{"compound": "TiVCrMn", "space_group": "F-43m", "method": "r2SCAN+rVV10", "remark": "doubtful: it includes the strain energy of another functional's geometry", "ΔE_f [eV/atom]": 0.0}